AlH3(N(CH3)3) on Ru(0001) with 9.8 O nm⁻² preadsorbed, A = 1.02 nm²; rev-vdW-DF2 (remark: it may split as it lands); shortest Al-Ru distance (adsorbate Al, surface Ru): 2.47 Å; shortest H-Ru distance (adsorbate H, surface Ru): 1.72 Å; Al-N bond length of the adsorbed species: 1.97 Å; C-N bond length of the adsorbed species: 1.49 Å; maximum Al–H bond distance in the adsorbate: 1.81 Å